Calculated properties

A bismuth-for-antimony substitution (Bi_Sb) in hexagonal LaNiSb [P63/mmc, no. 194] (1-in-8 replacement) was studied in HSE06, where its substitutional energy equals 0.76 eV.

Within MACE-MPA-0 (machine-learned potential), Ir substituting for Ta in Ba2BiTaO6 [R-3] (1 in 4) is found to have a substitutional energy of 8.23 eV.

A bismuth-for-tellurium substitution (Bi_Te) (next to 2 Ba, 1 Ca and 3 Sr) in monoclinic BaSr2CaTe4 [P2/m, no. 10] (1-in-16 replacement) was studied in PET-OMat-S (machine-learned potential), where its substitutional energy equals 2.51 eV.

Within LDA, an indium-for-aluminum substitution (In_Al) (next to 3 P and 1 Si) in trigonal AlSiP [P3m1, no. 156] (1-in-18 replacement) (remark: doubtful: it includes the strain energy of another functional's geometry) is found to have a substitutional energy of 0.76 eV.

Within vdW-DF2, La substituting for Ra in RaSrHfSnO6 [F-43m] (1 in 4) (remark: doubtful: the cell's symmetry or starting geometry may have kept it from a lower structure) is found to have a substitutional energy of 0.04 eV.

An indium-for-iridium substitution (In_Ir) in A15 Mo3Ir (1-in-8 replacement) was studied in r2SCAN+SOC, where its substitutional energy equals 1.21 eV.

Within r2SCAN, a selenium-for-nitrogen substitution (Se_N) (site 2 of 2) in β-Ta2N (1-in-9 replacement) is found to have a substitutional energy of 5.52 eV.

Within PBEsol, a ruthenium-for-iridium substitution (Ru_Ir) in tetragonal Sr2IrCoSi2 [P-4m2, no. 115] (1-in-4 replacement) is found to have a substitutional energy of 0.58 eV.